At the r2SCAN+rVV10 level, Tl2BaPbTe4 in I-42m shows an average volume per atom of 34.5 A^3/atom. At the r2SCAN+U level, Ni2O3 (nickel(III) oxide) in No. 70 shows a theoretical smallest direct band-gap energy Eg,dir of 0.47 eV. At the r2SCAN+rVV10 level, F4 Hg1 O1 Ta1 in No. 5 shows a formation energy per atom of -2.84 eV atom⁻¹. At the HSE06+D3 level, ordered Hg0.5Cd0.5Se in No. 115 shows a net spin moment of 0.00 Bohr magnetons per atom. At the a learned potential, which relaxed it where DFT didn't level, La2 Ni2 O7 Sr2 in No. 2 shows a volume after relaxation with a machine-learning potential only of 13.68 A^3/atom, a formation energy ΔEf predicted by a machine-learned interatomic potential (MLIP) for its own relaxed structure of -2.709 eV atom⁻¹ and an E_hull (ML potential only, no DFT relaxation) of 78 meV atom⁻¹. According to DFT (PBE), Ir3 Ta1 in No. 194 has a G-modulus of 191.3 GPa and a Young modulus of 480 GPa. At the r2SCAN+D3 level, Ca(OH)Cl·H2O in Cm shows a density ρ of 2.10 g/cc and an energy relative to competing phases of 23 meV atom⁻¹. At the r2SCAN meta-GGA level, Be1 Fe1 in No. 194 shows a maximum on-site magnetic moment of 2.73 μ_B, a saturation magnetisation μ_0M_s of 0.00 T, a Fermi-level spin polarization magnitude of 0.0 % and an energy by which FM order is favored over the best competing order of -11 meV per magnetic atom. According to r2SCAN meta-GGA, Ta2Co3Si in R-3m has a density ρ of 12.52 g/cc, an energy relative to competing phases of 19 meV atom⁻¹, a cohesive energy Ec of 6.18 eV atom⁻¹ and a DOS at EF of 0.77 per eV per atom. According to r2SCAN+D4, ZrTaNbTe6 in P312 has a theoretical band gap Eg of 0.00 eV. At the r2SCAN meta-GGA level, Co3 H1 Re5 in No. 156 shows a formation energy per atom of 0.12 eV atom⁻¹. At the r2SCAN meta-GGA level, Li15Y3Cu2 in P4/mmm shows a formation energy per atom of -0.03 eV atom⁻¹. At the r2SCAN+rVV10 level, Br6 In1 Li2 Sc1 in No. 4 shows a formation energy per atom of -1.58 eV atom⁻¹. According to r2SCAN meta-GGA, Ba1 Cu1 La1 O5 Tl1 in No. 5 has a density ρ of 7.70 g/cc and a cohesive energy Ec of 5.00 eV atom⁻¹. According to r2SCAN+rVV10, Cs2BaCaSb2 in P4/nmm has an average volume per atom of 46.6 A^3/atom. At the r2SCAN+rVV10 level, Al1 K1 Se2 in No. 122 shows an average volume per atom of 27.9 A^3/atom. At the HSE06 hybrid DFT level, Ag1 Au1 Se1 in No. 62 shows a theoretical smallest direct band-gap energy Eg,dir of 1.29 eV. According to r2SCAN meta-GGA, LiLaSi2S6 in C2 has an average volume per atom of 23.4 A^3/atom. At the r2SCAN meta-GGA level, MnO2 (manganese dioxide) in No. 141 shows an O p character of the valence band edge of 76 %. According to r2SCAN meta-GGA, Ag2 Cs2 F13 in No. 5 has a net spin moment of 0.06 Bohr magnetons per atom. At the r2SCAN meta-GGA level, Y3PS3 in R3c shows a G-modulus of 40 GPa and a Young modulus of 102 GPa. According to r2SCAN meta-GGA, F3 Li1 Ni1 in No. 62 has an energy by which FM order is favored over the best competing order of -32 meV per magnetic atom. According to DFT (PBE), Cu1 Mn1 Ni1 Pt1 in No. 47 has an energy difference ΔE = E(AFM) − E(FM) with both states in the same structure of 26.4 meV per magnetic atom, a change in E_AFM − EFM per 1% volume expansion of -1.00 meV per magnetic atom, a volume change on going from antiparallel to parallel spin order of -0.18 % and a ratio of magnetic moment magnitudes, parallel to antiparallel spin order of 1.13. At the DFT (PBE) level, Ca1 Co2 in No. 194 shows a density ρ of 5.56 g/cc, an energy relative to competing phases of 116 meV atom⁻¹, a cohesive energy Ec of 3.87 eV atom⁻¹ and a DOS at EF of 1.13 per eV per atom.